Simulation summary

Crystal & Space group & System & Functional & Remark & Result \\
\hline
ligand-exchange intermediate for HfF4(g) + AlCl3(g) → HfClF3(g) + AlCl2F(g) & - & total spin 0, having both the existing and the new bonds & ωB97M-V//ωB97X-D3(BJ) & not checked against measurements & relative enthalpy ΔH at 298 K (isolated reactants taken as zero) -131.6 kJ mol⁻¹ \\
bare Ru(0001) & - & reaction [C2H5O]* + MoCl5 → Cl* + [C2H5O]MoCl4 at a full inhibitor layer of ethanol (bound by EtOH → C2H5O* + ½ H2; 5.7 per nm²), 1.57 nm² cell, gas at 10 Pa & transition-state theory on optB88-vdW//r²SCAN+rVV10 & not checked against measurements; a lower path may exist; from a constrained structure, not a true saddle; the products lie above the transition state; the top may be a constrained point on the way into the layer; with estimated vibrations & log10 of the reaction probability per impingement at T = 400 °C -0.7 \\
V_O filled by one H in low-density amorphous InGaZnO$_{4}$ (mass density 4.75 g/cm³) & - & +1 charge state, H coordinated to one Ga (1.65 Å) and two Zn (1.88, 2.14 Å), nearest O 2.78 Å from H & r2SCAN & a learned potential made the glass; this method's wavenumbers just missed their lab check & highest-frequency H vibrational mode (harmonic) 1545 cm-1; Q$_{B}$(H) -0.46 e \\
amorphous HfO$_{2}$ film on amorphous Al$_{2}$O$_{3}$ & - & O atom (bonded to 3 Hf at 2.05 to 2.14 Å; 3.8 Å from the defect's centre; 4.1 Å into the amorphous HfO2 from the interface) at interstitial H (charge -1; 4.2 Å into the amorphous HfO2 from the interface) in a stack & HSE06 ΔSCF & atoms' shifts narrowly missed their lab check; one small model of the interface; includes a wider rearrangement of the stack & defect-induced shift in the O 1s binding energy of the same atom -0.01 eV \\
4H-SiC & - & Co$_{Si}$, 4H polytype, hexagonal silicon site, q = -2, 3 unpaired spins, without phonon-carrier scattering, defect density 1e20 cm⁻³, orientation-averaged & r²SCAN + T-matrix and Boltzmann transport & this method missed its lab check on dopants that give free carriers; the defect's scattering is probably a little low; leaves out scattering by the defect's spin or reorientation & lattice thermal conductivity κ$_{L}$ at 200 K 383 W/m·K; lattice thermal conductivity κ$_{L}$ at 400 K 150 W/m·K; lattice thermal conductivity κ$_{L}$ at 600 K 99.8 W/m·K \\
amorphous SiO2 with 4.1 OH per nm² & - & reaction [C2H3O2]* + RuCp2 → C5H5* + [C2H3O2]Ru(C5H5) (RuCp2 = bis(cyclopentadienyl)ruthenium) at a full inhibitor layer of acetic acid (bound by AcOH + OH* → C2H3O2* + H2O; 3.4 per nm²), less one molecule per cell,, 1.45 nm² cell & optB88-vdW//r²SCAN+rVV10 & not checked against measurements; from a constrained structure, not a true saddle; one patch of a glass that a learned potential made; the slab has a lower form & E$_{TS}$ − E(separated reactants) 1.94 eV; activation barrier relative to the adsorbed state 2.77 eV \\
thermal atomic layer deposition of Mo on Mo(110) from MoOF$_{4}$ and CH$_{3}$OH, with MoOF$_{4}$ dosed first & - & doses: 10 Pa for 2 s then 100 Pa for 10 s, with 5 s purges & a mean-field microkinetic model on rev-vdW-DF2 (worse than guessing on published processes) & this model missed its lab check; saturation is unsure, as dense layers rebuild the surface; no growth of Mo, with solid MoO2 favoured; that may be false, as this functional puts deposition too far uphill & net GPC (Mo, 200 °C) 0.00 atoms/nm² \\
Si(100)-(2×1), with one NH2 and one H on each dimer, and every NH2 on the same side of the row & - & Cl atom (in ClMoO2; bonded to Mo) of the adsorbed product of the step N-H* + MoO2Cl2 → N-MoO2Cl* + HCl, coverage 0.85 per nm² & r²SCAN on r²SCAN+rVV10 geometries & the product may have lower forms & Bader charge on Cl in the ground state -0.54 e \\
tetragonal (P42/nmc) HfO2 with uncompensated vacancies on 3.12% of the O sites & - & clamped to the polar phase's (111) plane at +2% biaxial strain, in its own lowest orientation, Hf32O62 cell & r²SCAN+rVV10 & the tetragonal cell is distorted, and is tetragonal only on average & average transverse effective charge Z*$_{T}$ of Hf 5.12 e; average transverse effective charge Z*$_{T}$ of O -2.64 e \\
P3 Ti5 & Pnma & - & optB88-vdW//rev-vdW-DF2 & not checked against measurements & heat of formation at 298 K from solid titanium and black phosphorus, with harmonic phonons -1.139 eV/atom \\
Al vacancy on Al-terminated θ-CuAl2(001) & - & ideal bulk truncation, energetically most favorable termination & PBEsol & not checked against measurements & effective formation energy at 300 °C relative to the stoichiometric bulk crystal 0.73 eV \\
scission of surface-bound Co(CO)$_{4}$ into surface-bound Co(CO)$_{3}$ and CO on Co(0001) & - & - & optB88-vdW//rev-vdW-DF2 & the same calculation in rev-vdW-DF2 missed its lab check; a ligand is bound by another atom than usual; it probably has a faster way to split; further bonds break past the saddle & intrinsic activation energy of the surface step, from the adsorbed reactant 0.21 eV \\
ZrN & Fm-3m & Li migration by the interstitial mechanism & r2SCAN & - & Bader charge of Li in the lowest-energy configuration 0.79 e; local magnetic moment on Li in the most stable configuration 0.0 μB; relaxation volume Ω$_{rel}$ of the lowest-energy state 7.5 Å3; nearest lithium-nitrogen separation in the lowest-energy state 1.92 Å; nearest lithium-zirconium separation in the lowest-energy state 2.23 Å \\
wurtzite ZnO & P63mc & As on O's site, in its lowest form at each charge & HSE06 & not checked against measurements & thermodynamic transition level ε(+1/0) relative to the valence band maximum at a hydrostatic volumetric strain of -1.5% 1.351 eV; thermodynamic transition level ε(+1/0) relative to the valence band maximum at a hydrostatic volumetric strain of +1.5% 1.384 eV; (+1/0) charge transition level above the VBM at +2% biaxial strain in the (001) plane 1.406 eV; thermodynamic transition level (+1/0) relative to the valence band maximum, uniaxial stress along [100] giving -1% strain, energetically preferred orientation 1.322 eV; thermodynamic transition level (+1/0) relative to the valence band maximum, uniaxial stress along [100] giving +1% strain, energetically preferred orientation 1.376 eV \\
FSG (SiOF) with 7 at.% F (modeled as Si$_{36}$F$_{8}$O$_{68}$) & - & one H2O molecule, at one supercell's bottleneck, ringed by 11 Si and 11 O atoms and centred 1.96 Å from the nearest atom of the empty host, with a closest H–O contact of 2.30 Å & r²SCAN+rVV10 & the glass is a bond-switching model & length of the diffusive jump over the energy barrier 2.5 Å; largest net host-atom displacement for the hop across the barrier 0.7 Å; single-hop migration barrier from the shallower site (coarser settings) 0.15 eV; diffusion barrier of that individual hop from its more stable site, with coarser settings 0.26 eV \\
Ga-doped polar orthorhombic Hf$_{0.5}$Zr$_{0.5}$O$_{2}$ (Pca2₁) with Ga on 6.25% of cation sites and charge-compensating vacancies on 1.56% of O sites & - & (001)-oriented film at 0% epitaxial strain, biaxial, one Hf$_{15}$Zr$_{15}$Ga$_{2}$O$_{63}$ special quasirandom structure, uniform switching in which polar layers become spacers and vice versa & r²SCAN+rVV10 & this method missed its lab check; real films switch at far lower fields & intrinsic coercive field from the maximum slope of the switching path, forward 8.2 MV/cm; intrinsic E$_{c}$ from the steepest slope of the path (backward) 5.9 MV/cm \\
gas-phase reaction GaI2 → GaI + I & - & - & a collision-limit estimate on ωB97M(2)//PBE0-D3(BJ) & not checked against measurements & log10 of the upper-bound first-order rate constant (s⁻¹) in the high-pressure limit at 200 °C 4.3; log10 of the upper-bound first-order rate constant (s⁻¹) in the high-pressure limit at 300 °C 6.2; log10 of the upper-bound first-order rate constant (s⁻¹) in the high-pressure limit at 400 °C 7.5 \\
B1 N1 & F$\bar{4}$3m & H$_{N}$, growth conditions chosen to minimise the dopant's formation energy, chemical potentials of -0.71 eV (H) and -2.63 eV (N) referenced to the elements & r²SCAN with HSE06 band edges & not checked against measurements & defect formation energy at the valence band maximum (q = +2) -0.55 eV; defect formation energy at the valence band maximum (q = +1) 2.63 eV; defect formation energy at the valence band maximum (q = 0) 6.23 eV; defect formation energy at the valence band maximum (q = -1) 11.06 eV; defect formation energy at the valence band maximum (q = -2) 14.27 eV; defect formation energy at mid-gap 5.24 eV \\
near-interfacial As-centered dangling bond (back-bond atoms: 2 Ga) in Al$_{2}$O$_{3}$-covered, As-terminated GaAs(001) & - & 0.7 Å below the upper Al$_{2}$O$_{3}$/As-terminated GaAs(001) interface (interface 1), in the GaAs & HISS & one site in one model; the same calculation in HSE06 failed its lab check on Si and SiC & effective Hubbard correlation energy U of the defect at charge 0 -0.36 eV \\
the gas-phase reaction InH2F → InH + HF & - & - & ωB97M(2)//PBE0-D3(BJ) & not checked against measurements & reaction enthalpy at 298 K 80.1 kJ mol⁻¹ \\
SiI$_{2}$OH* → SiIOH* + I* on the Si-terminated tetragonal MoSi$_{2}$(112) surface & - & - & optB88-vdW//rev-vdW-DF2 & not checked against measurements & reaction energy for separately adsorbed reactants and products -0.34 eV \\
fluorine-on-oxygen substitutional defect in amorphous indium-gallium-zinc oxide (In:Ga:Zn molar ratio of 1:3:2) & - & host O site with Ga/Zn/Zn/In neighbours originally at 1.79/1.94/2.10/2.41 Å, E$_{F}$ at CB minimum, w.r.t. ½F$_{2}$ and ½O$_{2}$ & DD-PBE0 & a learned potential made the glass; not checked against measurements; one site in one model; the ion has left its site, so it's more like an interstitial near a neutral vacancy & defect formation energy E^f[X^q] for q = -1 -0.38 eV \\
monoclinic Ga$_{2}$O$_{3}$ & - & H$_{i}$–H$_{i}$ center, charge 0, atom: O with 3 Ga at 1.83 to 1.94 Å, 1.9 Å from the defect & PBEsol ΔSCF on r²SCAN geometries & such values missed their lab check & O 1s core-level shift relative to the same site in the perfect crystal -0.09 eV; O 1s XPS chemical shift vs. the mean of all oxygen sites in the defect-free crystal -0.31 eV \\
decomposition of surface-bound HCOOH to surface-bound HCOO and hydrogen adatom on Ir(211) & - & - & harmonic transition-state theory on rev-vdW-DF2 & this method missed its lab check on barriers & log10 of the forward rate coefficient in s⁻¹ at 200 °C 11.6; log10 of the forward rate coefficient in s⁻¹ at 300 °C 11.8; log10 of the forward rate coefficient in s⁻¹ at 400 °C 11.9; log₁₀(k_−1/s⁻¹), reverse step, per site with θ = 1 for each reacting adsorbate, T = 300 °C 1.1; log10 of the reaction probability per incident gas molecule at 300 °C 0.0 \\